formula & symmetry & system & theory & remark & spin-up minus spin-down electron count in the atom's Voronoi cell [electrons] \\
\hline
m-hafnium dioxide & - & substitutional S on the O site (SO), charge +3, spin 1/2, on the O site with 3 Hf at a mean 2.08 Å, about C1 symmetry, nucleus: Hf with 6 O at 2.01 to 2.29 Å and 1 S at 2.49 Å, 2.49 Å from the atom with the most spin & DD-PBE0 on HSE06 geometries & this charge is never the stable one & -0.001 \\
beta-trisilicon tetranitride & P63/m & substitutional P on the Si site adjacent to substitutional P on the Si site (PSi–PSi), charge +1, spin 1/2, about C1 symmetry, nucleus: Si with 4 N at 1.72 to 1.76 Å, 3.02 Å from the atom with the most spin & PBEsol on HSE06 geometries & this charge is never the stable one & 0.009 \\
diamond cubic elemental silicon & Fd-3m & Fe at an interstitial site adjacent to B on a lattice site (Fe_i–B_Si), charge 0, spin 3/2, about C3v symmetry, nucleus: Si with 4 Si at 2.35 to 2.36 Å, 4.62 Å from the atom with the most spin, mean of 3 alike & r2SCAN on HSE06 geometries & - & 0.009 \\
4H-carborundum & P63mc & substitutional Ni on the Si site (NiSi), 4H polytype, charge -1, spin 3/2, on the hexagonal site of Si, about C3v symmetry, nucleus: Ni with 4 C at 1.97 to 1.99 Å, part of the defect and with the most spin & PBEsol on HSE06 geometries & - & 1.381 \\
α-quartz silicon(IV) oxide & - & substitutional C on the Si site (CSi), charge +1, spin 1/2, about C1 symmetry, nucleus: Si with 4 O at 1.60 to 1.66 Å, 1.66 Å from the atom with the most spin & r2SCAN on HSE06 geometries & - & -0.007 \\
zinc-blende SiGe & - & Fe at an interstitial site (Fe_i), an ordered alloy, charge 0, spin 1, about Td symmetry, nucleus: Si with 4 Ge at 2.40 to 2.42 Å and 1 Fe at 2.42 Å, 2.42 Å from the atom with the most spin, mean of 4 alike & DD-PBE0 on HSE06 geometries & - & 0.017 \\